{"compound": "free-standing (101) slab of tetragonal (P42/nmc) Hf0.5Zr0.5O2 with 6 cation layers", "system": "indexed on a 3.6 × 3.6 × 5.2 Å cell, Hf and Zr in alternate planes, bare, doped with 1 Sr for Hf and 1 O vacancy per 45 Å² cell, dopants in the middle layers", "method": "one-shot HSE06 on r2SCAN+rVV10 orbitals and geometries", "remark": "not checked against measurements; the doped film is only metastable", "energy of solution of rock-salt SrO with formation of monoclinic HfO2 [eV per Sr]": 1.153}
{"compound": "unsupported 6-cation-layer (100) slab cleaved from ferroelectric o-ZrO2 (Pca21)", "system": "polar axis c, 1×2 cell, bare, doped with 1 Sr for Zr and 1 O vacancy per 51 Å² cell, dopants in the middle layers", "method": "r2SCAN on r2SCAN+rVV10 geometries", "remark": "not checked against measurements; the doped film is only metastable", "energy of solution of rock-salt SrO with formation of monoclinic ZrO2 [eV per Sr]": 1.282, "doping-induced change in vacuum-level offset (absolute value) [eV]": 0.50}